crystal; space group; case; measured; functional; remark; result
tetragonal Rh₃Hf₂Y; No. 123; (110) surface, 9.1 Å thick; -; PBEsol; -; surface energy 1.57 J/m2
orthorhombic Zn₆TiZr₅; No. 65; (010) surface, 13.8 Å thick; -; HSE06; -; calculated energy gap 0.00 eV
KICl2; P63/mmc; -; -; LDA; -; formation energy -1.44 eV atom⁻¹
monoclinic AlCuSSe; No. 9; (010) surface, 3.8 Å thick; -; HSE06; -; "mean nearest-neighbor separation 2.235 Å; height difference between the highest and lowest nuclei in the film 2.583 Å; shortest nearest-neighbor distance 2.184 Å"
D019 Co₃Mo; -; (0001) surface, 8.1 Å thick; -; WC; -; "DOS within ~0.2 eV of E_F 1.059 states/eV per atom; spin polarization near E_F -31.96 %; max. atomic spin moment m_s 0.605 μ_B"
Pb2Si; Fm-3m; -; -; TM; -; V/N 28.4 Å³/atom
rhombohedral CuCo₇; No. 166; Ga substituting for Co (Ga_Co) (site 4 of 4), 14.3% Ga substitution; -; optB88-vdW; -; "DOS within ~0.4 eV of E_F 1.031 states/eV per atom; spin polarization near E_F -61.62 %; M_tot per cell 9.424 μ_B; max. atomic spin moment m_s 1.650 μ_B"
trigonal Ag₃AuPt₂; No. 164; (0001) surface, 21.2 Å thick; -; r²SCAN+D3(BJ); -; vacuum work function 4.86 eV
tetragonal Sr₃SiO₅ (tristrontium silicate); No. 140; Pb substituting for Sr (Pb_Sr) (10-fold site), 1 out of 12; -; HSE06; doubtful: it includes the strain energy of another functional's geometry; energy of substitution 4.35 eV
monoclinic ordered BiSbSe₀.₅Te₂.₅; No. 12; neutral Bi vacancy (V_Bi), pure-element reservoirs, 30-atom supercell; -; LDA; doubtful: it includes the strain energy of another functional's geometry; defect formation enthalpy ΔH_f 2.97 eV
Na5AuCl4; C2/m; -; -; HSE06; -; mean Cl–neighbor distance (6 nearest neighbors) 2.845 Å
tetragonal Fe₂La₃B₂N₃; No. 139; -; -; PET-OMat-S (machine-learned potential); without LO-TO splitting; ω_max(Γ) 889 cm^-1
hexagonal PbS (lead(II) sulfide); No. 194; -; PbS (cubic, Fm-3m): band gap = 0.41 eV (298 K); mBJ; -; "calculated largest E_g near the Fermi energy 0.719 eV; calculated highest occupied to lowest unoccupied eigenvalue gap 0.719 eV"
hexagonal Rh₆SmGe₄; No. 187; -; -; r2SCAN; -; "DOS within ~0.4 eV of E_F 0.844 states/eV per atom; spin polarization near E_F 54.10 %"
monoclinic Ta₂Ba₂O₇; No. 12; -; -; PBEsol; -; lowest ω_opt(Γ) (< 0 if imaginary) 57.52 cm^-1
cubic ReSrF₆; No. 225; (110) surface, 9.2 Å thick; -; r2SCAN; -; E_vac − E_VBM 4.65 eV